According to r2SCAN+U and HSE06, V₃SnO₈ (space group Cm) has a band center of the strongest IR absorption of 454 1/cm, an integrated molar absorption coefficient of the strongest IR band of 3358 km/mol, a ΣI_IR of 14362 km/mol and a highest polar LO phonon frequency of 1025 1/cm.
At the r2SCAN+rVV10 level, ZnBa₂SbAs (space group P2₁/m) shows an rms displacement of Sb along the a axis at 298 K of 0.125 Å, a u_rms(Sb) along b at 298 K of 0.099 Å, a root mean square atomic displacement (Sb, ∥ c, 298 K) of 0.129 Å, an rms displacement of As along the a axis at 298 K of 0.120 Å, a u_rms(As) along b at 298 K of 0.108 Å and a root mean square atomic displacement (As, ∥ c, 298 K) of 0.121 Å.